Computed values

| compound | symmetry | system | method | remark | result | observed |
|---|---|---|---|---|---|---|
| GeSiO₄(0 0 1) | No. 14 | 4.7-Å-thick slab | GGA-PBE | - | ionization potential 8.2 eV | - |
| Mo₃S₄Se₂ | - | neutral vacant S site (Vac_S) (site 2 of 4) in a sheet, 27-atom supercell, elemental reference states | LDA | doubtful: it includes the strain energy of another functional's geometry | formation energy 3.3 eV | - |
| ScCl3 | R-3 | - | r²SCAN+D3(BJ) | - | lattice parameter a 6.350 Å; c 17.55 Å; mass per unit volume 2.460 g/cc; ⟨dNN⟩ 2.489 Å; mean layer spacing 5.851 Å | a = 6.39, c = 17.82 Å (DO5), density = 2.4 g/cm³ (298 K) |
| WSSe | P3m1 | P substituting for S (site 1 of 4), 1 in 16 | r²SCAN+D3(BJ)-ATM | - | energy of substitution 1.7 eV | - |
| Sc₃BiSe₂TeS₃ | - | two-dimensional crystal | PBE+SOC | - | calculated bandgap 0.9 eV | - |
| Cr₂MnS₄ | No. 141 | Bi substituting for Mn (Bi_Mn), on 1 of 4 sublattice sites | LDA | doubtful: the moment doesn't fit the electron count, so bands are partly filled on this k-mesh | net magnetic moment of the simulation cell (spin only) 34.47 μB; largest atomic spin magnetic moment 3.598 μB | - |
| HfGaP₂F | No. 38 | - | GGA-PBEsol | - | atomic volume 19 Å^3/atom | - |
| Al2PAs | R-3m | - | MACE-MPA-0 (machine-learned potential) | - | polycrystalline shear modulus in the Voigt-Reuss-Hill approximation 43.21 GPa; modulus of elasticity (Hill average) 112.3 GPa; elastic modulus C11 150.0 GPa; elastic modulus C12 64.31 GPa; elastic modulus C13 68.01 GPa; elastic modulus C33 140.3 GPa | - |
| ScGaIn₂N₄ | No. 82 | - | GGA-PBE | - | calculated bandgap 1.5 eV | - |
| SnGeSi2O8 | Cmmm | - | HSE06@PBE | - | calculated largest gap near EF 4.469 eV; calculated gap between the highest occupied and lowest unoccupied levels 4.469 eV | - |
| alpha-MoSi2 | I4/mmm | (001) surface, 15.7 Å film | GGA-PBEsol | - | work function Φ 4.5 eV | MoSi2 (I4/mmm): work function = 4.73 eV |
| AuPt(112̄0) | No. 187 | 5.6-Å-thick slab | GGA-PBEsol | - | work function Φ 5.3 eV | - |
| SnGeSeTe | No. 6 | neutral Te on the Sn site (Te_Sn) (next to 2 Se and 1 Te), 32-atom simulation cell | r²SCAN+rVV10 | - | calculated gap between the highest occupied and lowest unoccupied levels 0.129 eV | - |
| In₃P₂Sb(1 0 0) | No. 119 | 6.5-Å-thick slab | GGA-PBEsol | - | surface energy γ 0.6 J/m² | - |
| BaSrO2 | P4/mmm | (110) surface, 13.6 Å film | SevenNet-l3i5 (machine-learned potential) | - | surface energy γ 0.3 J/m² | - |
| 2H-WSe₂ | - | at a (0001) biaxial strain of +1% | PBE+D3(BJ) | - | lattice parameter a 3.310 Å; c 12.75 Å | unstrained WSe2 (hexagonal, P63/mmc): a = 3.29, c = 12.95 Å |
| SiGe2C | P-4m2 | In substituting for Si, 1 in 8 | GGA-PBE | - | N(E) within ~0.4 eV of EF 0.170 states/eV per atom | - |
| B1 NaCl(1 1 0) | - | 4.0-Å-thick slab | GGA-PBE | - | surface energy γ 0.3 J/m² | NaCl (Fm-3m): surface energy = 0.3 J/m² (in air, splitting) |
| WSiC2 | P63mc | - | PET-OMat-S (machine-learned potential) | - | formation enthalpy 0.3 eV per atom | - |
| TaNbC2 | P4/mmm | (110) surface, 4.5 Å film | GGA-PBEsol | - | work function Φ 3.4 eV | - |
| NiCoFe₂ | No. 123 | - | AM05 | - | N(E) within ~0.4 eV of EF 1.197 states/eV per atom; spin polarization near EF -15.54 %; largest atomic spin magnetic moment 2.586 μB | - |
| SrCuSb | P63/mmc | (11-20) surface, 6.7 Å film | r²SCAN | - | ionization potential 3.9 eV | - |
| AlAgSSe(0 1 0) | No. 9 | 12.5-Å-thick slab | PBE+D3(BJ) | - | calculated bandgap 1.7 eV | - |
| BiSc₃O₄Se₂ | No. 38 | - | GGA-PBE | - | formation enthalpy -2.4 eV per atom | - |